amorphous indium zinc oxide with an atomic In:Zn ratio of 1:5, O atom (bonded to 2 In and 2 Zn; 2.42 Å from the defect) at an O vacancy (charge +2; the missing O was bonded to 2 In and 2 Zn; nearest metals In at 2.2 Å, Zn at 2.2 Å, In at 2.4 Å, Zn at 2.5 Å and Zn at 3.2 Å); r2SCAN (remark: not checked against measurements; a learned potential made the glass; the structure isn't a minimum in HSE06; without the cell's charged background, about 0.2 eV higher per unit of positive charge; with the core hole its sign may differ); initial-state chemical shift of the O 1s binding energy from its mean in the defect-free film 0.26 eV; O 1s binding energy shift without final-state effects, relative to the same atom in the absence of the defect 0.52 eV
amorphous In-Ga-Zn oxide (In:Ga:Zn = 1:2:1), O atom (bonded to 1 In, 1 Ga and 1 Zn; 2.90 Å from the defect) at an O vacancy (charge 0; the missing O was bonded to 1 In and 2 Ga; nearest metals Ga at 1.5 Å, Ga at 1.6 Å, In at 2.3 Å, Zn at 2.9 Å and Zn at 2.9 Å); r2SCAN (remark: not checked against measurements; a learned potential made the glass; with the core hole its sign may differ); initial-state chemical shift of the O 1s binding energy from its mean in the defect-free film -0.21 eV; O 1s binding energy shift without final-state effects, relative to the same atom in the absence of the defect -0.19 eV
amorphous indium gallium oxide with an atomic In:Ga ratio of 2:1, O atom (bonded to 4 In; 3.61 Å from the defect) at interstitial H (charge +1; as a hydroxyl; nearest metals Ga at 2.4 Å, Ga at 2.4 Å, Ga at 2.4 Å, In at 2.8 Å and In at 2.9 Å); r2SCAN (remark: not checked against measurements; a learned potential made the glass; without the cell's charged background, about 0.2 eV higher per unit of positive charge; with the core hole its sign may differ); initial-state chemical shift of the O 1s binding energy from its mean in the defect-free film 0.23 eV; O 1s binding energy shift without final-state effects, relative to the same atom in the absence of the defect 0.22 eV
a-In–Ga–Zn–O with cation ratio In:Ga:Zn = 2:1:3, O atom (neighbours Ga at 1.82 Å (which has 4 O), Zn at 1.97 Å (4 O), In at 2.19 Å (5 O)), defect-free, melt-quenched sample 4; r2SCAN (remark: not checked against measurements; a learned potential made the glass); initial-state chemical shift of the O 1s binding energy from its mean in the defect-free film -0.08 eV
amorphous In-Ga-Zn oxide (In:Ga:Zn = 1:4:1), O atom (bonded to 1 Ga and 2 Zn; 1.92 Å from the defect) at interstitial H (charge +1; as a hydroxyl; nearest metals Ga at 2.4 Å, Zn at 2.5 Å, In at 2.6 Å, In at 2.8 Å and Zn at 3.4 Å); r2SCAN (remark: not checked against measurements; a learned potential made the glass; without the cell's charged background, about 0.2 eV higher per unit of positive charge; with the core hole its sign may differ); initial-state chemical shift of the O 1s binding energy from its mean in the defect-free film -0.04 eV; O 1s binding energy shift without final-state effects, relative to the same atom in the absence of the defect 0.32 eV
a-In–Ga–Zn–O with cation ratio In:Ga:Zn = 3:1:1, O atom (bonded to 1 In and 1 Ga; 2.41 Å from the defect) at interstitial H (charge +1; as a hydroxyl; nearest metals In at 2.5 Å, Ga at 2.6 Å, In at 2.7 Å, In at 2.7 Å and In at 2.7 Å); r2SCAN (remark: not checked against measurements; a learned potential made the glass; without the cell's charged background, about 0.2 eV higher per unit of positive charge; with the core hole its sign may differ); initial-state chemical shift of the O 1s binding energy from its mean in the defect-free film -0.60 eV; O 1s binding energy shift without final-state effects, relative to the same atom in the absence of the defect 0.17 eV
amorphous gallium zinc oxide with an atomic Ga:Zn ratio of 1:2, O atom (bonded to 1 Ga and 3 Zn; to 1 Ga and 2 Zn without the defect; 3.01 Å from the defect) at interstitial H (charge -1; as a hydroxyl; nearest metals Zn at 2.4 Å, Zn at 2.4 Å, Zn at 2.7 Å, Zn at 2.9 Å and Ga at 3.3 Å); r2SCAN (remark: not checked against measurements; a learned potential made the glass; metals trap two of the electrons, and in HSE06 such forms are almost never as stable as charge +1; includes a lasting rearrangement of the glass; without the cell's charged background, about 0.2 eV higher per unit of positive charge; with the core hole its sign may differ); initial-state chemical shift of the O 1s binding energy from its mean in the defect-free film 0.53 eV; O 1s binding energy shift without final-state effects, relative to the same atom in the absence of the defect 0.27 eV
amorphous gallium zinc oxide with an atomic Ga:Zn ratio of 5:1, O atom (bonded to 2 Ga and 1 Zn; 3.59 Å from the defect) at interstitial H (charge +1; as a hydroxyl; nearest metals Ga at 2.5 Å, Ga at 2.5 Å, Ga at 2.8 Å, Zn at 3.1 Å and Zn at 3.3 Å); r2SCAN (remark: not checked against measurements; a learned potential made the glass; without the cell's charged background, about 0.2 eV higher per unit of positive charge; with the core hole its sign may differ); initial-state chemical shift of the O 1s binding energy from its mean in the defect-free film 0.07 eV; O 1s binding energy shift without final-state effects, relative to the same atom in the absence of the defect 0.16 eV